First-principles data

Calculations on the (112̄0) surface of ferroelectric lithium tantalate (10.3 Å thick) with DFT-PBE (remark: doubtful: it includes the strain energy of another functional's geometry) yield a surface energy of 1.17 J/m².
With DFT-r2SCAN, we obtain for the (11-20) surface of TlAuP2 [R3m] (6.1 Å film) a WF of 4.75 eV.
With PET-MAD-S 1.6 (machine-learned potential), we obtain for orthorhombic Mo₄IrPt₃ [Pmm2] a bulk modulus K of 251 GPa.
With DFT-r2SCAN, we obtain for ZrTiS3Se [P3m1] a density of electronic states g(E) within roughly 0.4 eV on either side of the Fermi level of 0.201 states/eV per atom.
Calculations on O substituting for N in TaNbCN [R3m] (14.3% O) with DFT-PBEsol yield a cell length a of 3.128 Å, a unit-cell parameter c of 15.42 Å, an avg. dopant–NN distance (6 neighbors) of 2.355 Å and a change in average atomic volume of 0.477 %.
Calculations on a (0001)-oriented slab of Mg₃Sn (thickness ≈ 10 Å, Zn substituted for the outermost Mg) with DFT-PBE (remark: doubtful) yield a density of electronic states g(E) within roughly 0.2 eV on either side of the Fermi level of 0.407 states/eV per atom.
With DFT-PBE, we obtain for the (100) surface of K2S3 [Cmc21] (11.0 Å film) a surface energy of 0.23 J/m².
Measurements on Ga0.25Al0.75As (alloy, F-43m) find a band gap of 2.0 eV (300 K, indirect, Schottky barrier photoresponse). Calculations on Al3GaAs4 [P-43m] with GW (G0W0@PBE) yield a calculated band gap Eg of 1.83 eV.